Computed values

r²SCAN+rVV10 gives the reaction O-[C3H9Si]* + Mo(NtBu)2(NMe2)2 → O-Mo(NtBu)2(NMe2)* + [C3H9Si]NMe2 (Mo(NtBu)2(NMe2)2 = bis(tert-butylimido)bis(dimethylamido)molybdenum) at a full inhibitor layer of (dimethylamino)trimethylsilane (bound by SiMe3(NMe2) + H* → SiC3H9* + C2H7N; 2.8 per nm²) on a-SiO2 slab with 4.1 surface OH per nm² (1.45 nm² of surface per supercell) (remark: not checked against measurements; from a constrained structure, not a true saddle; one patch of a glass that a learned potential made; the slab has a lower form) a ΔETS (vs. separated reactants) of 1.78 eV and a reaction barrier from the adsorbed state of 2.44 eV.
rev-vdW-DF2//r²SCAN+rVV10 predicts that the reaction Mo(cht)(CO)3 → Mo(cht)(CO)2* + CO (Mo(cht)(CO)3 = tricarbonyl(cycloheptatriene)molybdenum) at a full inhibitor layer of acetylacetone (enol) (bound by Hacac + OH* → C5H7O2* + H2O; 3.6 per nm²), less one molecule per cell, on a-Al2O3 slab with 7.2 surface OH per nm² (1.11 nm² of surface per supercell) (remark: not checked against measurements; a lower path may exist; an unconfirmed saddle; one patch of a glass that a learned potential made; the slab has a lower form) has a ΔETS (vs. separated reactants) of 2.39 eV, a reaction barrier from the adsorbed state of 3.01 eV and a transition-state destabilization by the inhibitor (positive if raised), inhibited minus uninhibited surface at their respective best sites of 1.96 eV.
rev-vdW-DF2//r²SCAN+rVV10 gives the reaction Ru(tmm)(CO)3 → C7H5O3Ru* + H* (by C-H scission; Ru(tmm)(CO)3 = tricarbonyl(trimethylenemethane)ruthenium) at a full inhibitor layer of benzenethiol (bound by PhSH → C6H5* + S* + ½ H2; 1.9 per nm²) on bare Ru(0001) surface (1.57 nm² of surface per supercell) (remark: not checked against measurements; the inhibitors move aside, over an unknown barrier) a ΔETS (vs. separated reactants) of 1.22 eV, a reaction barrier from the adsorbed state of 1.74 eV, a transition-state destabilization by the inhibitor (positive if raised), inhibited minus uninhibited surface at their respective best sites of 4.25 eV and a ΔEr for forming the adsorbed products from the non-interacting reactants of 0.86 eV.
r²SCAN+rVV10 predicts that the reaction [C5H4N]* + HfCp2Me2 → Me* + [C5H4N]Hf(C5H5)2Me* (HfCp2Me2 = bis(cyclopentadienyl)dimethylhafnium) at a full inhibitor layer of pyridine (bound by pyridine → C5H4N* + ½ H2; 4.7 per nm²), less one molecule per cell, on bare W(110) surface (1.48 nm² of surface per supercell) (remark: not checked against measurements; from a constrained structure, not a true saddle) has a ΔETS (vs. separated reactants) of 0.61 eV and a reaction barrier from the adsorbed state of 1.86 eV.
rev-vdW-DF2//r²SCAN+rVV10 gives the reaction HfCl4 → HfCl3* + Cl* at a full inhibitor layer of 2,2,6,6-tetramethyl-3,5-heptanedione (enol) (bound by Hthd + OH* → C11H19O2* + H2O; 1.7 per nm²) on a-HfO2 slab with 6.7 surface OH per nm² (1.19 nm² of surface per supercell) (remark: not checked against measurements; from a constrained structure, not a true saddle; one patch of a glass that a learned potential made; the top may be a constrained point on the way into the layer) a ΔETS (vs. separated reactants) of 1.13 eV and a transition-state destabilization by the inhibitor (positive if raised), inhibited minus uninhibited surface at their respective best sites of 2.89 eV.
ωB97M-V//r²SCAN+rVV10 predicts that the reaction N-H* + MoO2Cl2 → N-MoO2Cl* + HCl at a full inhibitor layer of CF3COOH (bound by CF3COOH + NH2* → C2O2F3* + NH3; 3.4 per nm²), less one molecule per cell, on a-Si3N4 with 4.3 NH2/nm² and 4.3 NH/nm² (1.16 nm² of surface per supercell) (remark: not checked against measurements; its edge-sharing tetrahedra may be unusually reactive; one patch of a glass that a learned potential made; the slab has a lower form) has a ΔETS (vs. separated reactants) of 0.19 eV, a reaction barrier from the adsorbed state of 1.16 eV, a ΔEr for forming the adsorbed products from the non-interacting reactants of 0.14 eV and a reaction energy to the fully separated products, referenced to the separated reactants of 0.12 eV.